{"formula": "Mg3AuGa3Ge2", "sg": "P-62m", "xc": "r2SCAN", "electrons per atom (filled shells, Au 5d)": 9.5, "band centre from the Fermi level (filled shells, Au 5d) [eV]": -6.00, "electrons per atom (filled shells, Ga 4s)": 1.3, "band centre from the Fermi level (filled shells, Ga 4s) [eV]": -6.80, "electrons per atom (filled shells, Ga 4p)": 2.5, "band centre from the Fermi level (filled shells, Ga 4p) [eV]": -4.34}
{"formula": "cubic Ag3F12Zn4", "sg": "No. 204", "xc": "r2SCAN", "electrons per atom (filled shells, Ag 4d)": 9.6, "band centre from the Fermi level (filled shells, Ag 4d) [eV]": -1.66, "electrons per atom (filled shells, Zn 3d)": 10, "band centre from the Fermi level (filled shells, Zn 3d) [eV]": -4.16, "electrons per atom (filled shells, F 2p)": 5.7, "band centre from the Fermi level (filled shells, F 2p) [eV]": -4.00}
{"formula": "hexagonal NiPtSn2Zn3", "sg": "No. 194", "xc": "r2SCAN", "electrons per atom (filled shells, Sn 5s)": 1.6, "band centre from the Fermi level (filled shells, Sn 5s) [eV]": -7.76, "electrons per atom (filled shells, Sn 5p)": 3.0, "band centre from the Fermi level (filled shells, Sn 5p) [eV]": -3.62}
{"formula": "monoclinic AgAu3Ca2", "sg": "No. 8", "xc": "r2SCAN", "electrons per atom (filled shells, Ag 4d)": 9.9, "band centre from the Fermi level (filled shells, Ag 4d) [eV]": -4.94, "electrons per atom (filled shells, Au 5d)": 9.8, "band centre from the Fermi level (filled shells, Au 5d) [eV]": -4.56}
{"formula": "orthorhombic CdF6KPd", "sg": "No. 74", "xc": "r2SCAN", "electrons per atom (filled shells, F 2p)": 5.7, "band centre from the valence band top (filled shells, F 2p) [eV]": -3.65}
{"formula": "triclinic AgO8PdS2", "sg": "No. 2", "xc": "r2SCAN", "electrons per atom (filled shells, Ag 4d)": 10, "band centre from the valence band top (filled shells, Ag 4d) [eV]": -1.15, "electrons per atom (filled shells, Pd 4d)": 8.2, "band centre from the valence band top (filled shells, Pd 4d) [eV]": -3.03, "electrons per atom (filled shells, S 3p)": 1.2, "band centre from the valence band top (filled shells, S 3p) [eV]": -7.05}
{"formula": "cubic Ge6Np4Ru7", "sg": "No. 229", "xc": "r2SCAN", "electrons per atom (filled shells, Np 6d)": 2.7, "band centre from the Fermi level (filled shells, Np 6d) [eV]": -3.42, "electrons per atom (filled shells, Np 5f)": 4.0, "band centre from the Fermi level (filled shells, Np 5f) [eV]": -1.36, "electrons per atom (filled shells, Ru 4d)": 7.2, "band centre from the Fermi level (filled shells, Ru 4d) [eV]": -2.65}
{"formula": "cubic Cr2MgSe4", "sg": "No. 227", "xc": "r2SCAN", "electrons per atom (filled shells, Cr 3d)": 4.7, "band centre from the valence band top (filled shells, Cr 3d) [eV]": -1.95, "electrons per atom (filled shells, Se 4p)": 4.8, "band centre from the valence band top (filled shells, Se 4p) [eV]": -2.56}
{"formula": "tetragonal AsCaPPd2", "sg": "No. 139", "xc": "r2SCAN", "electrons per atom (filled shells, P 3p)": 4.0, "band centre from the Fermi level (filled shells, P 3p) [eV]": -3.74}
{"formula": "RuPt2Al3", "sg": "P4/mmm", "xc": "r2SCAN", "electrons per atom (filled shells, Ru 4d)": 7.7, "band centre from the Fermi level (filled shells, Ru 4d) [eV]": -2.69, "electrons per atom (filled shells, Pt 5d)": 9.1, "band centre from the Fermi level (filled shells, Pt 5d) [eV]": -4.52, "electrons per atom (filled shells, Al 3p)": 2.1, "band centre from the Fermi level (filled shells, Al 3p) [eV]": -5.01}
{"formula": "rhombohedral NP3Se4Y8", "sg": "No. 166", "xc": "r2SCAN", "electrons per atom (filled shells, Y 4d)": 1.9, "band centre from the Fermi level (filled shells, Y 4d) [eV]": -3.42, "electrons per atom (filled shells, P 3p)": 3.9, "band centre from the Fermi level (filled shells, P 3p) [eV]": -3.41, "electrons per atom (filled shells, N 2p)": 4.2, "band centre from the Fermi level (filled shells, N 2p) [eV]": -3.63}
{"formula": "NaCl-type OSc", "xc": "r2SCAN", "electrons per atom (filled shells, Sc 3d)": 1.7, "band centre from the Fermi level (filled shells, Sc 3d) [eV]": -3.98, "electrons per atom (filled shells, O 2p)": 5.0, "band centre from the Fermi level (filled shells, O 2p) [eV]": -7.47}
{"formula": "orthorhombic NpO6RbSb", "sg": "No. 74", "xc": "r2SCAN+U", "electrons per atom (filled shells, Rb 4p)": 6.0, "band centre from the valence band top (filled shells, Rb 4p) [eV]": -9.27, "electrons per atom (filled shells, Np 6d)": 1.7, "band centre from the valence band top (filled shells, Np 6d) [eV]": -3.36, "electrons per atom (filled shells, Np 5f)": 3.5, "band centre from the valence band top (filled shells, Np 5f) [eV]": -1.59}
{"formula": "CuAu-I ordered In0.5Ga0.5As", "sg": "No. 115", "xc": "r2SCAN+rVV10", "electrons per atom (filled shells, As 4s)": 1.5, "band centre from the valence band top (filled shells, As 4s) [eV]": -10.88, "electrons per atom (filled shells, As 4p)": 3.7, "band centre from the valence band top (filled shells, As 4p) [eV]": -2.87}
{"formula": "orthorhombic Cr3Cu2S8Ta", "sg": "No. 53", "xc": "r2SCAN", "electrons per atom (filled shells, Cu 3d)": 9.7, "band centre from the valence band top (filled shells, Cu 3d) [eV]": -2.17, "electrons per atom (filled shells, Cr 3d)": 4.7, "band centre from the valence band top (filled shells, Cr 3d) [eV]": -2.63, "electrons per atom (filled shells, Ta 5d)": 3.5, "electrons per atom (filled shells, S 3p)": 4.7}
{"formula": "hexagonal BiC2MgZr4", "sg": "No. 187", "xc": "r2SCAN", "electrons per atom (filled shells, Zr 4d)": 3.0, "band centre from the Fermi level (filled shells, Zr 4d) [eV]": -2.46, "electrons per atom (filled shells, C 2p)": 3.3, "band centre from the Fermi level (filled shells, C 2p) [eV]": -3.39, "electrons per atom (filled shells, Bi 6s)": 1.7, "band centre from the Fermi level (filled shells, Bi 6s) [eV]": -11.78}
{"formula": "orthorhombic P4Pd4Sr3", "sg": "No. 47", "xc": "r2SCAN", "electrons per atom (filled shells, Pd 4d)": 9.3, "band centre from the Fermi level (filled shells, Pd 4d) [eV]": -3.24, "electrons per atom (filled shells, P 3p)": 4.0, "band centre from the Fermi level (filled shells, P 3p) [eV]": -3.48}
{"formula": "cubic Mg23SbY6", "sg": "No. 225", "xc": "r2SCAN", "electrons per atom (filled shells, Y 4d)": 2.6, "band centre from the Fermi level (filled shells, Y 4d) [eV]": -1.36, "electrons per atom (filled shells, Sb 5s)": 1.5, "band centre from the Fermi level (filled shells, Sb 5s) [eV]": -9.71, "electrons per atom (filled shells, Sb 5p)": 3.9, "band centre from the Fermi level (filled shells, Sb 5p) [eV]": -2.89}
{"formula": "orthorhombic BiCu2O7Sr2Y", "sg": "No. 46", "xc": "r2SCAN+U", "electrons per atom (filled shells, Cu 3d)": 9.2, "band centre from the valence band top (filled shells, Cu 3d) [eV]": -3.88, "electrons per atom (filled shells, O 2p)": 5.2, "band centre from the valence band top (filled shells, O 2p) [eV]": -2.86}
{"formula": "orthorhombic Pd3SbTe", "sg": "No. 26", "xc": "r2SCAN", "electrons per atom (filled shells, Te 5s)": 1.8, "band centre from the Fermi level (filled shells, Te 5s) [eV]": -12.12, "electrons per atom (filled shells, Te 5p)": 4.1, "band centre from the Fermi level (filled shells, Te 5p) [eV]": -3.85}
{"formula": "monoclinic Br2F3Tl5", "sg": "No. 12", "xc": "r2SCAN+rVV10", "electrons per atom (filled shells, F 2p)": 5.6, "band centre from the valence band top (filled shells, F 2p) [eV]": -3.19}
{"formula": "monoclinic Bi3O14Ru4Sr", "sg": "No. 5", "xc": "r2SCAN", "electrons per atom (filled shells, Bi 6s)": 1.8, "band centre from the Fermi level (filled shells, Bi 6s) [eV]": -9.38, "electrons per atom (filled shells, Bi 6p)": 1.3, "band centre from the Fermi level (filled shells, Bi 6p) [eV]": -5.00, "electrons per atom (filled shells, Ru 4d)": 5.9, "band centre from the Fermi level (filled shells, Ru 4d) [eV]": -3.72}
{"formula": "tetragonal GeMn2Ni9", "sg": "No. 123", "xc": "r2SCAN", "electrons per atom (filled shells, Ge 4p)": 3.2, "band centre from the Fermi level (filled shells, Ge 4p) [eV]": -4.97}
{"formula": "monoclinic NaPaRb2Te4", "sg": "No. 10", "xc": "r2SCAN+rVV10", "electrons per atom (filled shells, Rb 4p)": 6.0, "band centre from the valence band top (filled shells, Rb 4p) [eV]": -11.07, "electrons per atom (filled shells, Pa 6d)": 2.8, "electrons per atom (filled shells, Pa 5f)": 1.7, "band centre from the valence band top (filled shells, Pa 5f) [eV]": -0.86, "electrons per atom (filled shells, Te 5s)": 1.7}
{"formula": "orthorhombic In2O5Ti", "sg": "No. 62", "xc": "r2SCAN", "electrons per atom (filled shells, O 2p)": 4.9, "band centre from the valence band top (filled shells, O 2p) [eV]": -1.97}
{"formula": "tetragonal Bi2Cu2LaO4S2", "sg": "No. 139", "xc": "r2SCAN+rVV10", "electrons per atom (filled shells, La 5d)": 1.1, "band centre from the Fermi level (filled shells, La 5d) [eV]": -3.77, "electrons per atom (filled shells, La 4f)": 0.2, "band centre from the Fermi level (filled shells, La 4f) [eV]": -2.52, "electrons per atom (filled shells, Bi 6s)": 1.7, "band centre from the Fermi level (filled shells, Bi 6s) [eV]": -9.32}
{"formula": "monoclinic As6CoRu", "sg": "No. 12", "xc": "r2SCAN", "electrons per atom (filled shells, Co 3d)": 7.9, "band centre from the Fermi level (filled shells, Co 3d) [eV]": -1.50, "electrons per atom (filled shells, Ru 4d)": 7.5, "band centre from the Fermi level (filled shells, Ru 4d) [eV]": -1.91, "electrons per atom (filled shells, As 4s)": 1.7, "band centre from the Fermi level (filled shells, As 4s) [eV]": -10.62}
{"formula": "tetragonal Ga9Ge2NiSm2", "sg": "No. 129", "xc": "r2SCAN", "electrons per atom (filled shells, Ga 4p)": 2.0, "band centre from the Fermi level (filled shells, Ga 4p) [eV]": -3.78, "electrons per atom (filled shells, Ge 4s)": 1.3, "band centre from the Fermi level (filled shells, Ge 4s) [eV]": -8.62, "electrons per atom (filled shells, Ge 4p)": 2.6, "band centre from the Fermi level (filled shells, Ge 4p) [eV]": -3.49}
{"formula": "triclinic As25Ga27N2", "sg": "No. 1", "xc": "r2SCAN", "electrons per atom (filled shells, As 4p)": 3.6, "band centre from the valence band top (filled shells, As 4p) [eV]": -3.04, "electrons per atom (filled shells, N 2p)": 4.1, "band centre from the valence band top (filled shells, N 2p) [eV]": -4.28}
{"formula": "monoclinic C6H6NO6PZn", "sg": "No. 11", "xc": "r2SCAN+rVV10", "electrons per atom (filled shells, C 2p)": 2.5, "band centre from the valence band top (filled shells, C 2p) [eV]": -5.02, "electrons per atom (filled shells, P 3p)": 1.3, "band centre from the valence band top (filled shells, P 3p) [eV]": -5.30, "electrons per atom (filled shells, O 2p)": 4.9, "band centre from the valence band top (filled shells, O 2p) [eV]": -3.55}
{"formula": "tetragonal CaPt2Sn2", "sg": "No. 129", "xc": "r2SCAN", "electrons per atom (filled shells, Pt 5d)": 9.2, "band centre from the Fermi level (filled shells, Pt 5d) [eV]": -3.55, "electrons per atom (filled shells, Sn 5s)": 1.5, "band centre from the Fermi level (filled shells, Sn 5s) [eV]": -7.92, "electrons per atom (filled shells, Sn 5p)": 2.9, "band centre from the Fermi level (filled shells, Sn 5p) [eV]": -3.52}
{"formula": "monoclinic Ba6I3IrP2", "sg": "No. 12", "xc": "r2SCAN+rVV10", "electrons per atom (filled shells, I 5p)": 5.7, "band centre from the valence band top (filled shells, I 5p) [eV]": -3.29}